Computed values

Ge3Zr2TiO9 [P3], B substituting for Ge (site 2 of 3), 1 in 9 / r2SCAN / substitution energy 0.56 eV
intermetallic LaIrPtGa2 [Cmme], Sn(Ga) (5-fold site), 1 in 12 / HSE06 / substitution energy 0.64 eV
AgCuCdGeSe4 [I-4], Au(Cd), 1 in 4 / PBEsol / substitution energy 1.39 eV
pyrite-type SnO2, Te(Sn), 1 in 8 / PBEsol / substitution energy 2.55 eV
copper nickel zinc telluride (Cu2NiZnTe4) [I-42m], P(Te), 1 in 16 / r²SCAN+SOC (remark: doubtful: it includes the strain energy of another functional's geometry) / substitution energy 0.64 eV
cubic Zn3N2, Al(Zn), 1 in 24 / r²SCAN+D4 (remark: doubtful: it includes the strain energy of another functional's geometry) / substitution energy -1.68 eV
Cu2ZnSnSSe3 [P1], Cl substituting for S, 1 in 4 / SevenNet-l3i5 (machine-learned potential) / substitution energy 0.04 eV
rock-salt InP [Fm-3m], Te substituting for P, 1 in 27 / r2SCAN / substitution energy -0.30 eV
intermetallic AuCuSn2 [P3m1], Cd(Sn) (site 1 of 8), 1 in 24 / MACE-MPA-0 (machine-learned potential) / substitution energy 0.13 eV
ordered Sn0.4Ge0.6 [C2], Bi(Sn) (next to 2 Ge and 2 Sn), 1 in 12 / HSE06 / substitution energy 0.90 eV
intermetallic LaAu4ZnAl2 [R-3m], Ga(Zn), 1 in 4 / HSE06 / substitution energy 0.35 eV
intermetallic Mg5Pd4Sn [P4/mmm], In(Mg) (site 3 of 3), 1 in 20 / r2SCAN / substitution energy 0.50 eV
L12 Pd3Sn [Pm-3m], Ca substituting for Pd, 1 in 24 / HSE06 (remark: doubtful) / substitution energy 0.09 eV
Ti8C3N4 [C2/m], B(C) (site 2 of 2), 1 in 6 / HSE06 / substitution energy 0.92 eV
hafnium tungsten titanium oxide (Hf2WTiO8) [Pm], N(O) (site 6 of 8), 1 in 16 / HSE06 (remark: doubtful: it includes the strain energy of another functional's geometry) / substitution energy 2.60 eV
MgCd2Sn3O6 [P1], Ga substituting for Cd (site 1 of 2), 1 in 4 / r²SCAN+D3(BJ) / substitution energy 0.53 eV